Within LAK, Ba4Zn4P2BiSbO2 in P1 (remark: doubtful: it includes the strain energy of another functional's geometry) is found to have an alloy formation enthalpy from the Cm parent compounds Ba2Zn2PSbO and Ba2Zn2PBiO of 0.505 meV/atom.
Within r2SCAN, AlCo2Zr2 (010) in Immm (10.4-Å-thick slab) is found to have a mean distance to the closest neighbouring atom of 2.422 Å, a height difference between the highest and lowest nuclei in the film of 9.522 Å and a closest atom–atom distance of 2.178 Å.
Ni2CoRu3 (010) in Cm (6.5-Å-thick slab) was studied in PBEsol, where its magnetization M equals 0.32 Bohr magnetons per atom.
Al4Ga2La in Cmmm was studied in LDA (remark: doubtful: it includes the strain energy of another functional's geometry), where its E_f equals -0.30 eV per atom.
A (11-20) film of Sr2AsI (about 9 Å thick (on the ordered crystal's own axes), with Sb for the outermost As) was studied in LDA, where its electron affinity χ equals 3.02 eV.
A free-standing 2D crystal of Pt2S3Se was studied in HSE06, where its electron affinity χ equals 4.31 eV.
Within PBEsol, NiRhTi2Sb2 in R3m is found to have an a of 4.211 Å, a unit cell dimension c of 20.85 Å, a calculated density of 7.792 g/cc, a mean distance to the closest neighbouring atom of 2.554 Å and a closest atom–atom distance of 2.523 Å.
RuIr2TaSi2 in I4mm was studied in r2SCAN+D3(BJ), where its E_f equals -0.69 eV per atom.
Within vdW-DF3-opt1, BiIrSc (110) in F-43m (6.8-Å-thick slab) is found to have a calculated band-gap energy of 0.00 eV.
Within HISS, SnPb20S15Se6 in Cm is found to have a calculated largest Eg near the Fermi energy of 0.745 eV and a calculated electronic gap between occupied and empty levels of 0.745 eV.
GaZnTiHf (100) in I-4m2 (8.2-Å-thick slab) was studied in TM, where its DOS within ~0.2 eV of EF equals 1.074 states/eV per atom.
Within PBEsol, V_O^0 in Sn2Ti6O in Fm-3m (supercell of 36 atoms) is found to have a DOS within ~0.4 eV of EF of 1.158 states/eV per atom.
Pt3W (001) in Pmmn (9.7-Å-thick slab) was studied in AM05, where its DOS within ~0.2 eV of EF equals 0.690 states/eV per atom.
MoCrAs2 (010) in Pmc2_1 (18.7-Å-thick slab) was studied in r2SCAN, where its mean distance to the closest neighbouring atom equals 2.441 Å, its height difference between the highest and lowest nuclei in the film equals 17.45 Å and its closest atom–atom distance equals 2.394 Å.
Within HSE06, Zn2Hg2MgTe5 (100) in I-4m2 (4.5-Å-thick slab) is found to have a valence band maximum below the vacuum level of 5.56 eV.
A sheet of GaSnTe in R-3m (1 layer) was studied in r2SCAN+D3(BJ), where its cleaving energy equals 0.24 J m⁻².
A (101) slab of RbIF (thickness ≈ 8 Å, indices referred to the ordered cell, K substituted for the outermost Rb) was studied in PBEsol, where its mean distance to the closest neighbouring atom equals 2.537 Å, its vertical distance between the top and bottom atoms equals 5.613 Å and its nearest-neighbour distance from a substitution site to the rest of the slab equals 2.474 Å.
Within r2SCAN+D3(BJ), In4PbGe3Te4 in Pm is found to have a mean separation ⟨d⟩ between germanium and its 4 closest neighbors of 2.595 Å and a mean separation ⟨d⟩ between lead and its 4 closest neighbors of 2.747 Å.
Within HSE06, Ni4LaGe2 (101) in I4/mcm (13.1-Å-thick slab) is found to have a vacuum work function of 3.48 eV.
Within HSE06, As_Si in IrSrSi in P2_13 (1 of 8 replaced) is found to have a DOS within ~0.4 eV of EF of 0.472 states/eV per atom.
Within PBEsol, CuSrO6I in P312 is found to have an average volume per atom of 13.6 Å3/atom.
Within PBEsol, Al5CuIr4 (110) in P4/mmm (6.3-Å-thick slab) is found to have a surface formation energy of 2.04 J m⁻².
Within PBEsol+DMFT, CrSi2 in Fddd is found to have a largest long-lived d-shell local moment in the paramagnetic state of 0.059 μB, a max. d-shell μ_inst of 1.829 μB and a ratio of the quasiparticle effective mass to the band mass of 1.145.
Mo2VB2 in P4/mbm was studied in PBEsol, where its average volume per atom equals 10.6 Å3/atom.